Task: estimate the rev-vdW-DF2//r2SCAN+rVV10 result for a neutral S atom on Si's site in 2×1-reconstructed clean Si(001) (surface cell area 2.36 nm²) (remark: r2SCAN+rVV10 missed its lab check; includes a rearrangement of the surface; the reference's carrier lies at the surface, so it depends on that one's depth).
Answer: segregation energy from layer 9 to layer 4 (beneath a dimer row), negative if favorable -1.46 eV